compound; space group; case; theory; remark; result; measured
Ge2SSe; P21/m; -; PW91; -; direction-averaged hole mass mh (harmonic mean) 0.475 m0; -
bismuth sulfide; -; two-dimensional structure, +3% uniaxial strain along a shortest lattice vector; PBE+D3; -; me* 0.15 m0; -
PZT 50/50; P4mm; +0.8% uniaxial strain along [100]; PBEsol; -; cell volume per atom 13.6 Å³ per atom; -
NaCl-type lithium iodide; -; -2% biaxial strain in the (001) plane; PBEsol; -; static relative permittivity 13.5; unstrained LiI (Fm-3m): static permittivity 16.85
Mg6ZnS7; R-3m; +2% uniaxial strain along [0001]; PBEsol; -; me* 0.40 m0; -
RbBiSe2; R-3m; -; SCAN; -; cell volume per atom 32.1 Å³ per atom; -
InGa3Se2S2; P3m1; -1.5% biaxial strain in the (0001) plane; MACE-MPA-0+D3(BJ) (machine-learned potential); -; "strain energy per atom 4.012 meV/atom; mean in-plane stress (negative in compression) -1.822 GPa"; -
La2NiSiO6; P4/mmm; -; PBE; not the ground state; "DOS within ~0.2 eV of EF 0.163 states/eV per atom; degree of spin polarisation around EF -49.81 %; maximum atom-resolved spin moment 0.501 Bohr magnetons"; -